DFT results

HSE run on Tb2O2Te (I4/mmm), (101) surface, 3.7 Å film finished: theoretical band gap = 2.34 eV
HSE run on Gd₂AgZn(1 1 0) surface (P4/mmm, no. 123), 5.1 Å thick film finished: density of states within about 0.2 eV of the Fermi level = 0.686 states/eV per atom, spin polarisation near the Fermi level = 38.67 %, largest spin moment on one atom = 7.461 μB